Task: estimate the r2SCAN+rVV10 result for Al5BiP4 (Pmm2) (no spin).
Answer: volume per atom 21.7 Å3/atom

Q: What does r2SCAN give for TbMn2Al2C (P4/mmm)?
A: The volume per atom is 15.2 Å3/atom.

Task: estimate the r2SCAN result for Mn14CoGe (Pm-3m).
Answer: volume per atom 14.4 Å3/atom

Q: What does r2SCAN+rVV10 give for PmP2O6Br (C2/m)?
A: The volume per atom is 15.4 Å3/atom.

Q: What does r2SCAN give for LaMg2GaO5 (P-1)?
A: The volume per atom is 11.8 Å3/atom.

Task: estimate the r2SCAN+rVV10 result for Ni2Ir2S5 (Cm).
Answer: volume per atom 16.1 Å3/atom

Q: What does r2SCAN+rVV10 give for ZnNi3S4 (R3m)?
A: The volume per atom is 14.8 Å3/atom.

Task: estimate the r2SCAN result for Sc2BeSi3 (Fmmm).
Answer: volume per atom 15.7 Å3/atom

Q: What does r2SCAN+rVV10 give for Mn2WAl (Fm-3m)?
A: The volume per atom is 14.1 Å3/atom.

Task: estimate the r2SCAN+rVV10 result for WO3(N2O4) (Imm2).
Answer: volume per atom 14.0 Å3/atom

Q: What does r2SCAN give for Pt4Ge5 (P21/m)?
A: The volume per atom is 17.4 Å3/atom.

Task: estimate the r2SCAN result for MgGa2GeO6 (C2/c).
Answer: volume per atom 10.7 Å3/atom

Task: estimate the PBEsol result for CaVN2 (R-3m).
Answer: volume per atom 10.5 Å3/atom

Task: estimate the r2SCAN+rVV10 result for Y2Cu2MgS5 (I4/mmm).
Answer: volume per atom 20.0 Å3/atom

Task: estimate the r2SCAN+rVV10 result for Y2ZrGeTe6 (P63/mcm).
Answer: volume per atom 34.8 Å3/atom

Task: estimate the r2SCAN result for KPb4B3N6 (Im-3m).
Answer: volume per atom 16.6 Å3/atom